Calculated properties

SiO$_{2}$ (amorphous, 4.1 surface OH per nm²), N atom (in a molecule with no bond to the surface; bonded to 2 H and C; accepting an H bond from O, donating an H bond to O) of intact adsorbed MeNH2, θ = 0.69 nm⁻²
functional: r²SCAN ΔSCF on r²SCAN+rVV10 geometries
remark: its lab check passed, but had no case like this; one small patch, and a learned potential made the glass; the surface is metastable, as it has a lower form
N 1s core ionization energy (relative to the vacuum level of the surface with no adsorbate, calibrated using one experimental peak): 405.46 eV

β-Si$_{3}$N$_{4}$ (0001) with surface densities of 6.0 nm⁻² for NH$_{2}$ and 6.0 nm⁻² for NH, N atom (in a molecule with no bond to the surface; bonded to 2 C and Si; accepting an H bond from N; one of 2 alike) of intact adsorbed SiH2(NEt2)2, θ = 0.67 nm⁻²
functional: HSE06 ΔSCF on r²SCAN+rVV10 geometries
remark: its lab check passed, but had no case like this
N 1s core ionization energy (relative to the vacuum level of the surface with no adsorbate, calibrated using one experimental peak): 402.74 eV
XPS chemical shift of N 1s from the substrate component: 2.31 eV

clean (10$\bar{1}$0) surface of GaN, surface N atom (bonded to 3 Ga, and to Hf of the adsorbate; 0.1 Å below the adsorbate-free surface's top heavy atom; one of 2 alike) beside intact adsorbed HfCl4, θ = 1.01 nm⁻²
functional: PBEsol ΔSCF on r²SCAN+rVV10 geometries
remark: its lab check passed, but had no case like this
N 1s core ionization energy (relative to the vacuum level of the surface with no adsorbate, calibrated using one experimental peak): 402.04 eV
XPS chemical shift of N 1s from the substrate component: -0.04 eV

distorted form of the adsorbate-free c-TaN(100) surface, surface N atom (bonded to 4 Ta, and to Hf of the adsorbate; 0.2 Å above the adsorbate-free surface's top heavy atom) beside intact adsorbed Hf(NMe2)4, θ = 0.65 nm⁻²
functional: r²SCAN ΔSCF on r²SCAN+rVV10 geometries
remark: its lab check passed, but had no case like this; the thin slab distorts; the surface is metastable, as it has a lower form; the slab is probably too thin, so it may be 0.4 eV off
BE(N 1s) relative to the Fermi edge with single-line experimental calibration: 397.75 eV
XPS chemical shift of N 1s from the substrate component: -0.67 eV
initial-state contribution to the N 1s core-level shift relative to the substrate peak: -0.78 eV
N 1s XPS shift due to final-state effects, measured from the substrate's own peak: 0.11 eV